Simulation summary

At the transition-state theory on optB88-vdW//r2SCAN+rVV10 level, ethanol adsorbed on amorphous TiO2 with 4.1 OH per nm² (1.46 nm² cell, gas at 10 Pa) (remark: not checked against measurements; one patch of a glass that a learned potential made) shows a log10 of the equilibrium fractional coverage by the intact molecule at 250 °C, ignoring reactions of -3.0.
At the DFT-r2SCAN level, Se substituting for Ru at the I1 intrinsic stacking fault on (0001) in ruthenium metal (Ru) (No. 194) (remark: not checked against measurements; the reference site may not be converged) shows a segregation energy at the site closest to the fault plane (negative = bound) of -0.501 eV.
According to DFT-r2SCAN, an O atom (bonded to 2 In and 2 Zn; 2.92 Å from the defect) at an O vacancy holding one H (charge +1; as H on metal; the missing O was bonded to 2 In, 1 Ga and 1 Zn; nearest metals In at 1.8 Å, Zn at 2.2 Å, Ga at 2.2 Å, In at 2.5 Å and Zn at 3.4 Å) in amorphous multicomponent oxide with In, Ga and Zn cations in a mole ratio of 1:3:6 (remark: not checked against measurements; a learned potential made the glass; includes a lasting rearrangement of the glass; without the cell's charged background, about 0.2 eV higher per unit of positive charge; with the core hole its sign may differ) has an initial-state contribution to the O 1s binding energy shift from the average over O atoms in the defect-free film of 0.20 eV and an O 1s binding energy shift in the initial-state approximation, relative to the same atom without the defect of -0.11 eV.
At the r2SCAN+rVV10 level, monoclinic P21/c Hf0.5Zr0.5O2 with 6.25% cation-site Ca doping and 3.12% of O sites vacant for charge compensation (in-plane cell vectors of the polar phase's (111) plane scaled by +2% biaxial strain, own orientation of lowest energy, one special quasi-random Hf15Zr15Ca2O62 cell) (remark: not checked against measurements) shows a direction-averaged clamped-strain static permittivity of 19.2, a static permittivity normal to the film at fixed strain, with its long axis at about 55° to the film's normal, its twofold axis at about 55° to the film's normal and the normal within its obtuse angle of 20.0, a tr(ε_∞)/3 of 4.73, a lowest principal low-frequency permittivity at constant strain, electronic plus ionic of 16.6, an intermediate principal clamped static permittivity ε^S of 20.0 and a largest principal low-frequency dielectric constant, clamped (fixed strain) of 20.9.
At the CCSD(T)//PBE0-D3(BJ) level, the gas-phase reaction Ga(tBu)Cl2 → GaHCl2 + Me2C=CH2 (remark: the same calculation in ωB97M-V missed its lab check) shows a ΔH‡_298K for a single step of 196.8 kJ mol⁻¹.
According to scalar-relativistic r2SCAN, an isolated neutral Hf–Re atom pair (pair energy minus the sum of the isolated-atom energies, lowest state found) (remark: not checked against measurements; lacks spin-orbit coupling, which matters here) has an interaction energy at a separation of 1.8 Å of -0.407 eV and an interaction energy at a separation of 2 Å of -3.040 eV.
At the ωB97M-V/C-PCM//B3LYP-D4 level, cleavage of the Si–O bond by the oxygen atom of NH2OH in a Si(OSiH3)(OH)2-OSiH3 cluster representing SiO2 in water (3 additional explicit H₂O, etchant at 1 mol L⁻¹, associative reaction path) (remark: this method missed its lab check) shows a reactant-complex free energy at 25 °C, referenced to the free reactants of 30.8 kJ mol⁻¹, a free energy of the Si–O bond-forming transition state TS1 relative to the isolated reactants at 25 °C of 53.8 kJ mol⁻¹, a free energy ΔG of the reaction intermediate referenced to infinitely separated reactants (adduct, 25 °C) of 41.1 kJ mol⁻¹, a ΔG of TS2 vs. separated reactants (Si–O cleavage, 25 °C) of 97.7 kJ mol⁻¹ and a product-complex free energy at 25 °C, referenced to the free reactants of 48.3 kJ mol⁻¹.
According to one-shot HSE06 on r2SCAN+rVV10 orbitals and geometries, a vacuum-separated HfO2 (001) slab containing 6 cation planes and constructed from the non-centrosymmetric orthorhombic structure (space group Pca2_1) (polar axis c, 1×2 cell, with 2 × (OH⁻ added on the positive face and H⁺ added on the negative face), doped with 1 Y for Hf and 1 interstitial H per 52 Å² cell, dopants in the outermost cation layer at the polarization's negative face) (remark: not checked against measurements; sensitive to the arrangement of H; the k-mesh can miss a band edge) has an ionisation energy E_I on the P+ side of 7.63 eV, an ionization energy (IE) at the face with negative polarization charge of 6.38 eV, a depth of the conduction band minimum below the vacuum level of the positive polar face of 2.43 eV, an electron affinity (negative polarization face) of 1.18 eV and a calculated bandgap energy (counting any surface states) of 5.2 eV.
According to DFT-r2SCAN, a three-coordinated Si dangling-bond site (all three neighbours Si) near the interface of HfO2/SiO2 on a Si(001) substrate (0.6 Å into the Si from interface 4, the lower (001) face of Si against SiO2, total charge 0, reaction: Si-H → bare Si + H on a nearby anion) (remark: one path at one site in one model; the products have a lower arrangement; only H's modes are counted; the same calculation in HSE06 missed its lab check) has a ZPE correction to the forward barrier (H) of 0.065 eV, a zero-point energy of the transition state minus that of the reactant state, with deuterium of 0.046 eV, a ΔZPE of the reverse barrier with hydrogen of 0.005 eV, a zero-point vibrational energy correction to the reverse activation barrier, deuterium isotope of 0.003 eV, a reaction-energy shift from zero-point motion for ¹H of 0.060 eV and a ΔE_ZPE (reaction, D) of 0.043 eV.
According to DFT-r2SCAN, W at the coincidence interface of Ru(0001) with Si-terminated 3C-SiC(111) (most stable site, one solute atom per 0.76 nm², matched at 4:3 surface cells, rotated by 30°, SiC strained by 1.4% and 1.4%) (remark: an idealized interface, with no sites tried inside the SiC) has a nearest C neighbour distance from the W solute of 2.58 Å, a nearest Ru neighbour distance from the W solute of 2.67 Å, a nearest Si neighbour distance from the W solute of 2.82 Å, a Bader charge of the W solute of 0.87 e, a Hirshfeld magnetic moment of the W solute of 0.00 μB and a V_Voronoi of the W solute of 14.4 Å³.
At the LC-ωPBE-D3(BJ)/SMD//B3LYP-D4 with no outer waters level, the reaction [Ti(OH)4(H2O)2] + C9H7NO ⇌ [Ti(C9H6NO)(OH)3(H2O)] + 2 H2O in aqueous solution (ligand, in any protonation state: 8-hydroxyquinolinate) (remark: not checked against measurements, and ωB97M-V/SMD's mean absolute error on binding constants is 8.1 log units) shows a log K value for the reaction at 25 °C of 10.3.
According to transition-state theory on optB88-vdW//r2SCAN+rVV10, the reaction Si-H* + SiH3(NSi2H6) → Si-NSi2H6* + SiH4 on Si(100) (2×1) reconstructed surface with every dimer atom capped by one H (1.18 nm² supercell, gas pressure 10 Pa) (remark: r2SCAN+rVV10 missed its lab check on sticking probabilities; the saddle covers only part of the step; with estimated vibrations) has a log10 of the net turnover frequency in s⁻¹ at 150 °C, neglecting competing reactions of -16.0, a log10 of the net turnover frequency in s⁻¹ at 250 °C, neglecting competing reactions of -13.3, a log10 of the net turnover frequency in s⁻¹ at 350 °C, neglecting competing reactions of -11.5 and a log10 of the net turnover frequency in s⁻¹ at 450 °C, neglecting competing reactions of -10.1.
At the r2SCAN+rVV10//rev-vdW-DF2 level, the reaction Al(CH3CH(CH2)CH3)3(g) + RuCp2(g) → RuAl(s) + 2 CpH(g) + 3 CH3C(CH2)CH3(g) + 1/2 H2(g) (remark: this method missed its lab check, putting depositions too far uphill) shows a reaction energy (electronic) of 1.10 eV, a Gibbs free energy change at 200 °C for gaseous reactants and products each at 1 bar of -1.94 eV, a Gibbs free energy change at 300 °C for gaseous reactants and products each at 1 bar of -2.51 eV and a Gibbs free energy change at 400 °C for gaseous reactants and products each at 1 bar of -3.08 eV.
At the r2SCAN + T-matrix and Boltzmann transport level, a beryllium-for-silicon substitution in zinc-blende GeSi (ordered host, 1×10²⁰ defects per cm³ in charge state -2, excluding free-carrier scattering) (remark: this method missed its lab check on dopants that give free carriers; the change in the bonds probably reaches beyond the atoms calculated; the real, disordered material conducts heat much less well) shows a lattice thermal conductivity at 300 K with defect scattering from the mass difference only of 119 W/mK and a lattice thermal conductivity at 300 K with defect scattering from force-constant changes only of 97.8 W/mK.
At the r2SCAN+rVV10 level, monoclinic (P21/c) HfO2 with Y on 6.25% of the cation sites and Ta on 6.25% of the cation sites (clamped to the polar phase's (001) plane at -2% biaxial strain, in its own lowest orientation, one quasi-random Hf28Y2Ta2O64 cell) shows a mean BEC of Y of 3.97 e, a mean BEC of Hf of 5.16 e, a mean BEC of Ta of 6.21 e and a mean BEC of O of -2.58 e.
According to r2SCAN + one-dimensional multiphonon theory with HSE06 coupling, vanadium (V, which isn't a vacancy) on Si's site in 4H-SiC (P63mc) (on the quasi-cubic site of Si, net spin 0 μB at charge +1 and 1 μB at charge 0) (remark: other routes probably dominate; such values missed their lab check badly, and real capture can be far faster) has a σ_n(T = 300 K) for direct multiphonon capture of an electron at a defect of charge +1 of 9.1e-21 cm².
At the a collision-limit estimate on ωB97M(2)//PBE0-D3(BJ) level, the gas-phase reaction [YI3]2 → 2 YI3 (remark: not checked against measurements) shows a log10 of the upper-bound first-order rate constant (s⁻¹) in the high-pressure limit at 200 °C of -3.8, a log10 of the upper-bound first-order rate constant (s⁻¹) in the high-pressure limit at 300 °C of 0.2 and a log10 of the upper-bound first-order rate constant (s⁻¹) in the high-pressure limit at 400 °C of 3.0.
At the r2SCAN+rVV10//rev-vdW-DF2 level, AlI adsorbed on Al/Ni-terminated NiAl(110) precovered with 7.5 Cl per nm² (0.94 nm² cell) (remark: the same calculation in rev-vdW-DF2 missed its lab check on clean surfaces) shows an adsorption energy, with more negative values meaning stronger binding of -3.50 eV and an E_ads − E_ads(clean surface), positive if weaker of -0.55 eV.
According to ωB97X-D3(BJ), gaseous Ru(CO)3(NCMe)⁺ (doublet, cation of: (acetonitrile)tricarbonylruthenium) has a zero-point energy E_ZP of 1.985 eV.
According to ωB97X-D3(BJ), gaseous SiH2(SMe2) (name: (dimethyl sulfide)dihydridosilicon) has a central atom–ligand distance d(Si–H) of 1.525 Å, a Si–S distance of 2.300 Å, a bond angle ∠(H–Si–H) of 95 °, a minimum H-Si-S angle of 87 ° and a maximum H-Si-S angle of 89 °.
At the DFT-r2SCAN level, interstitial Ag in alpha-quartz SiO2 (P3221) (net spin 1 μB at charge 0 and 0 μB at charge -1, in a metastable form at charge -1) (remark: one charge is never the lowest (negative U); such energies were too low in their lab check) shows a vertical emission energy for radiative capture of an electron by the defect in charge state 0 of 0.33 eV, a Franck-Condon photoionization energy for electron release from charge -1 of 2.87 eV, a vertical emission energy for radiative hole capture at charge state -1 of 3.73 eV and a vertical absorption energy for exciting a valence band electron to the defect at charge 0 of 6.28 eV.
At the scalar-relativistic PBE0 level, an isolated neutral Ti–Ga atom pair (head-on approach along the lowest potential curve found, at the stated c.m. energy) (remark: not checked against measurements) shows a classical turning point at 1000 eV of 0.525 Å and a classical turning point at 3000 eV of 0.364 Å.
At the transition-state theory on RPBE//r2SCAN+rVV10 level, the reaction NH3(g) + C2H5* → NH2* + C2H6(g) (exchange with a surface group; the molecule's H atom bonds to the surface group's C atom, and the rest of the molecule stays on the surface) at a surface Ga atom on otherwise bare GaN(11-20) (adjacent N-H group, surface supercell of 1.14 nm²) (remark: not checked against measurements) shows a log10 of the reaction rate per free site in s⁻¹ from the gas at 1 Torr and 700 °C of -2.5, a log10 of the reaction rate per free site in s⁻¹ from the gas at 1 Torr and 900 °C of -1.7, a log10 of the reaction rate per free site in s⁻¹ from the gas at 1 Torr and 1100 °C of -1.0, a log10[k(700 °C)/s⁻¹], starting from the adsorbed state of 4.3, a log10[k(900 °C)/s⁻¹], starting from the adsorbed state of 5.8 and a log10[k(1100 °C)/s⁻¹], starting from the adsorbed state of 6.8.
At the DFT-HSE06 level, an iron-for-aluminum substitution in w-aluminum nitride (neutral defect with 5 unpaired electrons) shows an iron–nitrogen distance for the 3 closest nitrogen neighbors of 1.95 Å, a radial force constant k_r between Fe and each of its 3 nearest N neighbours of 9.0 eV/Å², a Fe–N distance (4th nearest N atom) of 1.97 Å and a bond-stretching force constant k between Fe and its 4th closest N atom of 7.7 eV/Å².